DFT results

| formula | space group | system | method | remark | result |
|---|---|---|---|---|---|
| tetragonal LaZrAs | P4/nmm | neutral zirconium monovacancy, 24-atom cell, from the pure elements | PET-OMAD-S (machine-learned potential) | - | defect formation energy 1.31 eV |
| trigonal HgGaTeI | P3m1 | - | HSE06+D3 | - | calculated lowest direct bandgap 1.555 eV; directionally averaged hole effective mass (harmonic mean) 0.358 m₀ |
| monoclinic Ag₂HgSiOTeSe₂ | Cm | - | SevenNet-0 (machine-learned potential) | - | shear sound speed (polycrystalline) 1.210 km s⁻¹; Debye temperature from elastic wave velocities 137.2 K |
| tetragonal CaMgAu₂ | P4/mmm | neutral magnesium-on-calcium antisite defect, 32-atom cell, from the pure elements | r2SCAN+SOC | - | defect formation energy 0.66 eV |
| In3AlAs4 | P3m1 | (11-20) surface, 4.2 Å film | DFT-r2SCAN | - | valence band maximum below the vacuum level 5.68 eV |
| orthorhombic V₂MoFe | Pmma | - | vdW-DF | doubtful | net spin moment 0.12 Bohr magnetons per atom |
| monoclinic As₂O₃ | C2 | nanosheet, 1 layer | HSE06+BSE | - | ground-state direct-exciton binding energy 2.449 eV; energy of the first bright exciton 3.244 eV |
| YbPd3Pt2 | Cmmm | - | LAK | doubtful: it includes the strain energy of another functional's geometry | E_form -0.54 eV per atom |
| cubic Fe₂Rh₆B | Fm-3m | carbon dopant on a boron site, 1 in 4 | DFT-PBEsol | - | electronic DOS in a window of about ±0.4 eV centered on the Fermi energy 0.927 states/eV per atom; spin polarization P close to the Fermi level -7.26 %; largest local spin magnetic moment μ_spin 3.297 Bohr magnetons |
| orthorhombic SrMn₂Si₂ | Fmmm | - | optB86b-vdW | - | electronic DOS in a window of about ±0.4 eV centered on the Fermi energy 0.908 states/eV per atom; spin polarization P close to the Fermi level -16.41 % |
| rhombohedral SrMgSe₂ | R-3m | lanthanum dopant on a strontium site, 1 in 7 | DFT-r2SCAN | doubtful | total magnetization of the cell 0.333 Bohr magnetons; largest local spin magnetic moment μ_spin 0.081 Bohr magnetons |
| tetragonal CuGa₂AsSe₂ | I-4m2 | - | r2SCAN+D4 | - | calculated largest gap near E_F 0.250 eV; calculated highest occupied to lowest unoccupied eigenvalue gap 0.250 eV |